| Compound | Symmetry | Theory | Remark | Result |
|---|---|---|---|---|
| orthorhombic Na2PtS2 | Immm | GGA-PBEsol | doubtful | electron effective mass 0.39 m_0 |
| hexagonal Ti2MoS4Se2 | P-6m2 | r2SCAN+D3(BJ) | - | mean atomic volume 20 Å3/atom |